Calculated properties

SrBaK2Cl6 (No. 14) was studied in r2SCAN+rVV10, where its average K Bader charge equals 0.87 e, its average Ba Bader charge equals 1.61 e, its average Sr Bader charge equals 1.62 e and its average Cl Bader charge equals -0.83 e.
Within r2SCAN, ordered Hg0.5Zn0.5S (No. 31) is found to have an average Hg Bader charge of 0.60 e, an average Zn Bader charge of 0.98 e and an average S Bader charge of -0.79 e.